DFT results

- the gas-phase dissociative ionization e⁻ + In(MeCp)Me → InMe⁺ + MeCp + 2 e⁻: r2SCAN-D4//ωB97X-D3(BJ) (remark: not checked against measurements) thermodynamic threshold (T = 0 K) 8.44 eV
- the gas-phase dissociative electron attachment e⁻ + C2F3I → CFI + CF2⁻, parent molecule: trifluoroiodoethylene: B2GP-PLYP-D3(BJ)//ωB97X-D3(BJ) (remark: not checked against measurements) thermodynamic threshold (T = 0 K) 3.60 eV
- the gas-phase dissociative electron attachment e⁻ + SiH(NsBu2) → Si(NsBu2)⁻ + H: PBE0-D3(BJ)//ωB97X-D3(BJ) (remark: not checked against measurements; a ground state's spin is unsure) thermodynamic threshold (T = 0 K) 2.78 eV
- the gas-phase dissociative ionization e⁻ + PHMe → PMe + H⁺ + 2 e⁻: PBE0-D3(BJ)//ωB97X-D3(BJ) (remark: not checked against measurements) thermodynamic threshold (T = 0 K) 16.75 eV